Calculated properties

| Crystal | Symmetry | Case | Theory | Remark | Result |
|---|---|---|---|---|---|
| As₂CaCd₂(112̄0) slab | No. 164 | 8.9-Å-thick slab | PW91 | doubtful: it includes the strain energy of another functional's geometry | surface energy 0.6 J m⁻² |
| ordered WS₁.₅Se₀.₅ | No. 12 | sheet, number of layers: 2 | PBEsol+D3(BJ) | - | cleavage energy E_cl 0.9 J m⁻² |
| CrPtTe₂(112̄0) slab | No. 164 | 8.3-Å-thick slab | PET-OMat-S (machine-learned potential) | - | surface energy 0.3 J m⁻² |
| Al₃As₃GaP(010) slab | No. 8 | 10.0-Å-thick slab | HSE06@PBE | - | VBM depth below vacuum 5.7 eV |